Relaxed structures from a DFT study of the reaction SiH2I2* → SiHI2* + H* on Si-terminated NiSi2(111) precovered with 5.2 CH2CHCH2 per nm²

They can include metastable forms and reference structures, such as a clean host or a free molecule. Learned potentials proposed many of the starting structures, and made any amorphous part.

A slab (C18H30Ni36Si72), relaxed in rev-vdW-DF2 with the first 54 atoms held:
156
Lattice="11.5344 0 0 -5.7672 9.9891 0 0 0 30" pbc="T T F"
Si 0 2.22 6
Si 3.845 2.22 6
Si 7.69 2.22 6
Si -1.922 5.55 6
Si 1.922 5.55 6
Si 5.767 5.55 6
Si -3.845 8.879 6
Si 0 8.879 6
Si 3.845 8.879 6
Ni 1.922 1.11 6.785
Ni 5.767 1.11 6.785
Ni 9.612 1.11 6.785
Ni 0 4.44 6.785
Ni 3.845 4.44 6.785
Ni 7.69 4.44 6.785
Ni -1.922 7.769 6.785
Ni 1.922 7.769 6.785
Ni 5.767 7.769 6.785
Si 0 0 7.57
Si 3.845 0 7.57
Si 7.69 0 7.57
Si -1.922 3.33 7.57
Si 1.922 3.33 7.57
Si 5.767 3.33 7.57
Si -3.845 6.659 7.57
Si 0 6.659 7.57
Si 3.845 6.659 7.57
Si 1.922 1.11 9.139
Si 5.767 1.11 9.139
Si 9.612 1.11 9.139
Si 0 4.44 9.139
Si 3.845 4.44 9.139
Si 7.69 4.44 9.139
Si -1.922 7.769 9.139
Si 1.922 7.769 9.139
Si 5.767 7.769 9.139
Ni 0 0 9.924
Ni 3.845 0 9.924
Ni 7.69 0 9.924
Ni -1.922 3.33 9.924
Ni 1.922 3.33 9.924
Ni 5.767 3.33 9.924
Ni -3.845 6.659 9.924
Ni 0 6.659 9.924
Ni 3.845 6.659 9.924
Si 0 2.22 10.709
Si 3.845 2.22 10.709
Si 7.69 2.22 10.709
Si -1.922 5.55 10.709
Si 1.922 5.55 10.709
Si 5.767 5.55 10.709
Si -3.845 8.879 10.709
Si 0 8.879 10.709
Si 3.845 8.879 10.709
Si -1.888 3.325 12.278
Si 1.943 3.324 12.298
Si 5.777 3.312 12.276
Si -3.818 6.639 12.299
Si 3.87 6.631 12.287
Si 0.026 6.662 12.291
Si -5.731 9.954 12.299
Si -1.896 9.971 12.297
Si 1.95 9.968 12.281
Ni 0.027 2.192 13.023
Ni 3.856 2.199 13.039
Ni 7.709 2.217 12.992
Ni -1.882 5.537 13.034
Ni 5.793 5.519 13.058
Ni 1.934 5.562 13.062
Ni 3.866 8.832 13.052
Ni -3.806 8.857 13.05
Ni 0.043 8.88 13.056
Si 9.621 1.089 13.733
Si 5.78 1.125 13.814
Si 0.041 4.419 13.85
Si 3.849 4.418 13.798
Si 7.736 4.422 13.809
Si 5.807 7.749 13.835
Si -1.878 7.753 13.811
Si 1.962 1.09 13.874
Si 1.942 7.749 13.899
Si 0.038 2.156 15.395
Si 7.754 2.217 15.372
Si 3.85 2.249 15.548
Si -1.835 5.502 15.486
Si 1.986 5.51 15.536
Si 5.933 5.527 15.508
Si 3.902 8.813 15.462
Si -3.762 8.85 15.532
Si 0.049 8.888 15.472
Ni 9.651 1.054 15.964
Ni 3.992 4.503 16.023
Ni 5.823 1.134 16.054
Ni 0.072 4.332 16.12
Ni 7.82 4.386 16.069
Ni -1.831 7.729 16.063
Ni 5.854 7.743 16.1
Ni 1.95 1.087 16.156
Ni 1.942 7.81 16.218
Si 7.729 0.111 16.811
Si -1.854 3.238 16.915
Si 5.861 3.339 16.924
Si 0.037 6.55 16.909
Si 3.939 6.646 16.903
Si -1.854 9.978 16.932
Si 5.78 9.96 16.897
Si -3.75 6.601 16.966
Si 1.164 2.757 17.636
H 3.234 3.943 18.248
C 1.919 7.673 18.368
C 11.235 0.485 18.719
C -1.498 2.778 18.746
C 0.603 6.97 18.692
C 3.265 7.028 18.671
C 4.326 0.214 18.807
C 5.715 3.598 18.839
C 2.299 3.76 18.812
H 1.898 8.696 18.776
H 4.335 1.316 18.85
C -0.172 2.013 18.854
H 1.803 4.733 18.898
H 5.611 4.695 18.933
C -3.562 6.625 18.894
H 10.246 0.119 19.049
H -2.764 7.37 19.047
H -0.394 9.893 18.954
H -0.124 7.671 19.127
H 3.948 7.766 19.12
H 9.202 2.187 19.151
H 4.779 3.155 19.196
H -3.159 5.653 19.222
H -1.435 3.724 19.317
H 3.227 6.156 19.34
H 6.261 7.926 19.32
H -5.307 9.985 19.35
H 0.688 6.115 19.38
H 7.799 3.643 19.482
C 6.855 3.121 19.653
C 6.773 7.026 19.678
H -3.401 9.832 19.749
H 0.25 2.223 19.853
C -2.325 9.664 19.873
H 3.031 2.228 20.241
C 2.526 3.198 20.168
C 6.819 2.136 20.559
H 5.898 1.593 20.786
C 6.288 6.4 20.756
C -1.899 9.025 20.97
H 7.711 1.852 21.121
H -0.836 8.84 21.146
H 6.748 5.492 21.153
C 2.131 3.78 21.309
H 1.612 4.743 21.312
H 5.403 6.772 21.276
H -2.601 8.654 21.719
H 2.314 3.314 22.278
